With GGA-PBE, we obtain for monoclinic WTi2ZrN4 (#10) a density of states within about 0.2 eV of the Fermi energy of 0.418 states/eV per atom.